Computed values

BrCl2Cs2IPb in Imm2, no. 44 was studied in r2SCAN+rVV10 (remark: doubtful: it includes the strain energy of another functional's geometry), where its E_f equals -1.81 eV/atom.